Compound & Space group & System & Functional & Remark & Result \\
\hline
ZrZn$_{3}$ & Pm$\bar{3}$m, No. 221 & neutral v$_{Zn}$, supercell of 32 atoms, under zirconium-rich conditions & DFT-PBEsol & - & formation energy 1.4 eV \\
Ta$_{2}$NbWC$_{3}$(11$\bar{2}$0) & R3m, No. 160 & film thickness 4.6 Å & DFT-r2SCAN & - & near-Fermi-level density of states (DOS, window half-width ≈ 0.2 eV) 0.402 states/eV per atom \\
Cs2AgIrCl6 & Fm-3m & - & optB88-vdW & doubtful: it includes the strain energy of another functional's geometry & E$_{form}$ -1.4 eV per atom \\
Ru$_{3}$Sn$_{2}$S$_{2}$ & R$\bar{3}$m, No. 166 & - & DFT-PBEsol & - & near-Fermi-level density of states (DOS, window half-width ≈ 0.4 eV) 0.997 states/eV per atom \\
La$_{2}$Rh$_{3}$Au & R$\bar{3}$m, No. 166 & Ag$_{Rh}$, substitution level 1/12 & DFT-r2SCAN & - & near-Fermi-level density of states (DOS, window half-width ≈ 0.4 eV) 0.627 states/eV per atom \\
SrCuNiF$_{6}$ & C2, No. 5 & - & MACE-MPA-0 (machine-learned potential) & - & average volume per atom 15 Å3/atom \\
La$_{4}$YAu$_{5}$(1 1 0) & P4/mmm, No. 123 & film thickness 5.2 Å & DFT-r2SCAN & - & E$_{surf}$ 0.8 J m-2 \\
Zr$_{2}$ZnGa$_{3}$ & R$\bar{3}$m, No. 166 & neutral Zn$_{Ga}$, calculated in a cell of 24 atoms & DFT-r2SCAN & - & average outward displacement of the defect's nearest neighbors -0.037 Å; max. displacement of host atoms 0.045 Å \\